Compound & Symmetry & Case & Functional & Remark & Result & experiment \\
\hline
AcF2I & P-3m1 & - & HSE06+D3(BJ) & - & computed smallest direct gap 5.343 eV & - \\
RbFeTe2 & C2/c & - & MACE-MPA-0 (machine-learned potential) & - & shear modulus (Hill average) 4.79 GPa; Young's modulus (Hill average) 12.82 GPa; highest zone-centre vibration of the computed cell 203.7 cm⁻¹; Poisson's ratio (Hill average) 0.339; longitudinal speed of sound in a polycrystal 2.046 km/s; transverse speed of sound in a polycrystal 1.011 km/s & - \\
Al3Pb & Pm-3m & - & PBEsol & - & density 5.784 g/cm³; mean distance to the nearest neighbour 3.081 Å; lattice constant a 4.357 Å; mean distance from Pb to its 12 nearest neighbours 3.081 Å; mean distance from Al to its 12 nearest neighbours 3.081 Å & - \\
Pt2FeSc & C2/m, No. 12 & - & r2SCAN+rVV10 & - & computed band gap 0.00 eV & - \\
germanium(IV) sulfide & I-42d, No. 122 & ε_[110] = -1.2%, uniaxial & r2SCAN & - & lattice constant a 5.619 Å; lattice constant c 9.102 Å; density 3.160 g/cm³; mean distance to the nearest neighbour 2.226 Å; shortest distance from Ge to its first shell of neighbours 2.226 Å; longest distance from Ge to its first shell of neighbours 2.227 Å & unstrained GeS2 (II, I-42d): a = 5.48, c = 9.14 Å; unstrained GeS2 (orthorhombic, Fdd2): density = 3.01 g/cm³ \\
dicopper antimonide & Fm-3m, No. 225 & lattice fixed to that of Rh2Sb & BEEF-vdW & - & density of states within about 0.2 eV of the Fermi level 0.377 states/eV per atom; mean Fermi velocity 8.987 10⁵ m/s & - \\
TaRbSI4 & C2, No. 5 & - & HSE06+D3 & without LO-TO splitting & highest zone-center phonon 472 cm⁻¹ & - \\
barium aluminum sulfide & Ama2, No. 40 & - & LDA & - & electron effective mass 1.00 electron masses & - \\